Calculated properties

At the RPBE at r2SCAN's lattice level, a Hf vacancy adjacent to H in an interstitial position (V_Hf–H_i) in monoclinic HfO2 (P2_1/c) (C1-symmetric defect at the 3-fold O site, q = -1) (remark: the structure may be metastable in r2SCAN; the structure changed as it relaxed) shows a bond length r(H–O) in the defect centre of 0.978 Å, a H···A distance (A = nearest acceptor faced by the defect H, here O) of 2.155 Å and an O-O bond distance at the defect site of 1.479 Å.
At the HSE06 at r2SCAN's lattice level, Mg on Hf's site next to interstitial H in HfZrO4 (Pc) (polar orthorhombic phase, Hf and Zr in alternate (001) planes, charge -1, C1 symmetry) shows a bond length r(H–O) in the defect centre of 0.966 Å and a H···A distance (A = nearest acceptor faced by the defect H, here O) of 2.067 Å.
According to RPBE at r2SCAN's lattice, La replacing Al adjacent to H in an interstitial position (La_Al–H_i) in alpha-Al2O3 (R-3c) (C1 geometry, q = +1) has a bond length r(H–O) in the defect centre of 0.993 Å and a H···A distance (A = nearest acceptor faced by the defect H, here O) of 1.767 Å.
According to RPBE at r2SCAN's lattice, Zn replacing In adjacent to H in an interstitial position (Zn_In–H_i) in bixbyite In2O3 (Ia-3) (C1 geometry, q = 0) has a bond length r(H–O) in the defect centre of 1.019 Å and a H···A distance (A = nearest acceptor faced by the defect H, here O) of 1.584 Å.